Calculated properties

1. Hf4InB2P (space group P-6m2): DFT-PBEsol (remark: without LO-TO splitting) highest Γ-point phonon frequency 568 cm⁻¹
2. Ti2CO (space group P-3m1): DFT-PBEsol (remark: without LO-TO splitting) highest Γ-point phonon frequency 697 cm⁻¹
3. TiHfGaAl (space group Pmmm): HISS (remark: without LO-TO splitting) highest Γ-point phonon frequency 322 cm⁻¹
4. Rb2AgTlI4 (space group P2/m): DFT (LDA) (remark: without LO-TO splitting) highest Γ-point phonon frequency 112 cm⁻¹
5. NiAg8 (space group I4/mmm): EAM (force field) (remark: without LO-TO splitting) highest Γ-point phonon frequency 165 cm⁻¹
6. N2SeS2O2 (space group C2/c), under 1.5 GPa: rVV10 (remark: without LO-TO splitting) highest Γ-point phonon frequency 1118 cm⁻¹
7. LaSc2N (space group R-3m): DFT-PBEsol (remark: without LO-TO splitting) highest Γ-point phonon frequency 445 cm⁻¹
8. MAX-phase Zr2InN, (0001) plane strained biaxially by +1.5%: DFT-PBEsol (remark: without LO-TO splitting) highest Γ-point phonon frequency 511 cm⁻¹
9. titanium phosphide (space group Fm-3m): hybrid DFT (HSE06) (remark: without LO-TO splitting) highest Γ-point phonon frequency 357 cm⁻¹
10. ordered Al0.5In0.5N (space group Pmn21): DFT-PBEsol (remark: without LO-TO splitting) highest Γ-point phonon frequency 721 cm⁻¹
11. YNi4Si (space group Cmmm): MACE-MPA-0 (machine-learned potential) (remark: without LO-TO splitting) highest Γ-point phonon frequency 366 cm⁻¹
12. Mg2PtAg (space group Pmmm): DFT (r2SCAN) (remark: without LO-TO splitting) highest Γ-point phonon frequency 305 cm⁻¹
13. B7AlN8 (space group P3m1): DFT (r2SCAN) (remark: without LO-TO splitting) highest Γ-point phonon frequency 1280 cm⁻¹
14. Pb2Bi2STe4 (space group R3m): rVV10 (remark: without LO-TO splitting) highest Γ-point phonon frequency 185 cm⁻¹
15. In3P2N (space group P3m1): DFT (r2SCAN) (remark: without LO-TO splitting) highest Γ-point phonon frequency 504 cm⁻¹
16. Cd6ZnSe7 (space group R3m): DFT (r2SCAN) (remark: without LO-TO splitting) highest Γ-point phonon frequency 224 cm⁻¹